| formula | case | theory | remark | result |
|---|---|---|---|---|
| (10-10) surface of AlN with one OH group bonded to each outermost aluminum and one hydrogen atom to each outermost nitrogen | band of the N-H stretch of weakly hydrogen-bonded NH bonded to three Al (the lower in wavenumber of 2 such; one mode per cell) at the reacting site after the step O-H* + MoO2Cl2 → O-MoO2Cl* + HCl, cell area 0.9 nm² | rev-vdW-DF2 | the product may have lower forms | average length of the stretching bonds 1.038 angstrom |
| amorphous SiO2 with 4.1 OH per nm² | band of the symmetric Hf-O stretch of OH bonded to Hf (mixed with the motion of the slab's own bonds; one mode per cell) at the reacting site before the step O-H* + O-Hf(OH)3* → (O)2Hf(OH)2* + H2O (earlier: HfCl4 binds at O-H and loses Cl as HCl, then H2O replaces the grafted group's Cl with OH, releasing HCl (three times)), 1.5 nm² cell | rev-vdW-DF2 | one small patch, and a learned potential made the glass | average length of the stretching bonds 1.935 angstrom |
| clean Si(001)-(2×1) surface | band of the symmetric Ge-H stretch of GeH2 bonded to Ge (one mode per cell) at the reacting site after the step Ge2H6(g) → Ge2H5* + H* (at neighbouring atoms of two dimers in one row (bare Si and bare Ge)), cell area 2.4 nm² | DFT (PBEsol) | the product may have lower forms | average length of the stretching bonds 1.534 angstrom |
| β-phase Si₃N₄ (0001) surface with areal densities of 6.0 NH₂/nm² and 6.0 NH/nm² | band of the N-H stretch of hydrogen-bonded NH2 bonded to Hf and Si (one mode per cell) at the reacting site after the step N-H* + HfCl4 → N-HfCl3* + HCl, cell area 1.5 nm² | DFT (PBEsol) | the product may have lower forms | average length of the stretching bonds 1.041 angstrom |
| OH-terminated α-Al₂O₃(0001) with 15.3 bridging OH nm⁻² | band of the Al-O stretch of OH bonded to two Al (mixed with the bend of OH bonded to two Al; one mode per cell) at the reacting site after the step O-H* + SiPh(OMe)3 → O-SiPh(OMe)2* + MeOH, cell area 1.4 nm² | rev-vdW-DF2 | the product may have lower forms | average length of the stretching bonds 1.817 angstrom |
| amorphous InGaZnO4 with 6.9 OH per nm² | band of the O-H stretch of OH bonded to Ga (one mode per cell) at the reacting site after the step O-SiH3* + H2O → O-SiH2(OH)* + H2 (earlier: SiH3(NiPr2) binds at O-H and loses NiPr2 as HNiPr2), 1.2 nm² cell | rev-vdW-DF2 | one small patch, and a learned potential made the glass; the product may have lower forms | average length of the stretching bonds 0.973 angstrom |
| bare W(110) | band of the antisymmetric W-C stretch of C bonded to O and three W (mixed with the symmetric W-O stretch of O bonded to C and two W; the higher in wavenumber of 2 such; one mode per cell) at the reacting site after the step Mo(CO)6 → Mo(CO)5* + CO*, 1.1 nm² cell | DFT (PBEsol) | the product may have lower forms | average length of the stretching bonds 2.119 angstrom |
| bare Ge(100), with buckled dimers (p(2×2)) | band of the antisymmetric C-H stretch of CH3 bonded to N (the higher in wavenumber of 2 such; 6 modes per cell) at the reacting site after the step Hf(NEtMe)4 → Hf(NEtMe)3* + NEtMe*, 1.3 nm² cell | DFT (PBEsol) | another conformer than in r2SCAN+rVV10; the product may have lower forms | average length of the stretching bonds 1.106 angstrom |
| bare (111)-oriented Ir | band of the Ir-O stretch of O bonded to Ir and Mo (2 modes per cell) at the reacting site after the step MoO2Cl2 → MoO2Cl* + Cl*, cell area 1.0 nm² | r2SCAN+rVV10 | the product may have lower forms | average length of the stretching bonds 2.120 angstrom; interatomic force constant along the bond axis, from the Cartesian Hessian 5.6 eV/Å² |
| bare monoclinic HfO2(-111) | band of the Hf-Cl stretch of Cl bonded to Hf (one mode per cell) at the reacting site after the step HfCl3* → HfCl2* + Cl* (earlier: HfCl4 dissociates at its bond to Cl), 1.3 nm² cell | DFT (PBEsol) | the product may have lower forms | average length of the stretching bonds 2.328 angstrom |
| clean β-Ga₂O₃(010) slab | band of the symmetric N-C stretch of CH3 bonded to N (one mode per cell) at the reacting site after the step SiMe3(NMe2) → SiMe3* + NMe2*, cell area 1.4 nm² | r2SCAN+rVV10 | the product may have lower forms | average length of the stretching bonds 1.489 angstrom; interatomic force constant along the bond axis, from the Cartesian Hessian 16.5 eV/Å² |
| bare Ru(0001) | band of the C-H stretch of CH3 bonded to N (the lower in wavenumber of 2 such; 2 modes per cell) at the reacting site before the step NMe2* → MeN=CH2* + H* (earlier: NMe2 is adsorbed alone), 1.0 nm² cell | DFT (PBEsol) | - | average length of the stretching bonds 1.130 angstrom |